Calculations on the Ga1 In5 Y6 (100) surface (Cmmm) (7.8 Å film) with r2SCAN+D3(BJ)-ATM+SOC yield a work function of 3.78 eV. Calculations on Hf4AlGaN2 (P2/m) with PET-OMat-S (machine-learned potential) yield an energy of mixing from Hf2GaN and Hf2AlN in the R-3m structure of 5.586 meV/atom. Calculations on a neutral P-on-Ga antisite in InGaAlP3 (P21) (24-atom cell) with DFT-PBEsol yield a calculated gap between filled and empty levels of 0.000 eV. With SG4, we obtain for Ir1 P1 Te1 (P2₁3) a mean electron effective mass of 0.60 m_e. With DFT-PBEsol, we obtain for neutral Cl_At in At2 Cl2 Cs2 Pb1 (I4/mmm) (35-atom cell, from the pure elements) a formation energy of -0.77 eV. Calculations on Mg_Ba in rock-salt barium oxide (1 in 16) with HSE12 yield a calculated widest gap near the Fermi level of 3.967 eV and a calculated gap between filled and empty levels of 3.967 eV. In the lab, undoped BaO (Fm-3m) shows a band gap of 3.9 eV. Calculations on titanium orthosilicate (P6₃mc) with DFT-HSE06 yield a calculated band gap of 5.93 eV. Calculations on the Br6 Cs2 Hg1 Sn1 (112̄0) surface (R3̄) (12.0 Å film) with DFT (LDA) yield an electron affinity of 4.88 eV. Calculations on the (110) surface of PdNi2Sn4 (C2/m) (7.8 Å film) with r2SCAN+rVV10 (remark: doubtful: it includes the strain energy of another functional's geometry) yield a surface energy of 1.32 J/m2. With TASK, we obtain for Cs2 F5 Zn1 (P4/mmm) a density of states within about 0.4 eV of the Fermi level of 0.502 states/eV per atom. Calculations on neutral V_Ga (site 1 of 4) in As6 Ga5 In3 P2 (C2) (32-atom cell, from the pure elements) with DFT-PBEsol yield a formation energy of 3.39 eV. Calculations on a two-dimensional structure of Bi1 Cu1 (Pmma) (1 layer) with rVV10 yield a cleavage energy of 0.54 J/m2. With DFT-r2SCAN, we obtain for neutral V_Hf in Al1 Hf1 Ni1 (P6̄2m) (27-atom cell, from the pure elements) a formation energy of 3.54 eV. With SevenNet-0 (machine-learned potential), we obtain for the Co3 Ni1 Pt2 Si3 (112̄0) surface (P3m1) (7.6 Å film) a surface energy of 1.59 J/m2. Calculations on the As1 Ca1 Mg1 Sb1 Sr1 (100) surface (Cmc2₁) (4.5 Å film) with DFT-HSE06 yield a calculated smallest direct gap of 0.954 eV. Calculations on the Ag2 Ba1 S4 V1 (010) surface (I222) (7.0 Å film) with DFT-PBEsol yield a mean distance to the nearest neighbour of 2.371 Å, a distance between the film's outermost nuclei of 6.368 Å and a shortest distance between two atoms of 2.185 Å. With DFT-r2SCAN, we obtain for neutral V_Ti (site 1 of 2) in N1 Te1 Ti3 (Cmcm) (30-atom cell, from the pure elements) a formation energy of 2.17 eV. Calculations on the F3 K1 Li2 (100) surface (I4/mmm) (5.6 Å film) with vdW-DF2 (remark: doubtful: it includes the strain energy of another functional's geometry) yield a surface energy of 0.49 J/m2. Calculations on the (100) surface of AgZn4 (C2/m) (11.8 Å film) with DFT (LDA) yield a work function of 4.20 eV. Calculations on the Al4 Ca2 Cu1 Pd1 (010) surface (Amm2) (6.2 Å film) with HISS yield a calculated band gap of 0.00 eV. Calculations on the (111) surface of Ti3Ga (Pm-3m) (13.7 Å film) with DFT-HSE06 (remark: doubtful: it includes the strain energy of another functional's geometry) yield a surface energy of 2.05 J/m2. With HISS+SOC, we obtain for the Ba1 Ca1 Si1 (100) surface (Pnma) (4.2 Å film) an ionization energy of 2.42 eV. Calculations on the (11-20) surface of YScCTe (P63mc) (3.7 Å film) with DFT-r2SCAN yield a mean distance to the nearest neighbour of 2.376 Å, a distance between the film's outermost nuclei of 2.999 Å and a shortest distance between two atoms of 2.122 Å. Calculations on neutral Scᵢ in Ga2 Ge1 O8 Sc2 (C2/m) (26-atom cell, from the pure elements) with DFT-PBEsol yield a formation energy of -1.29 eV.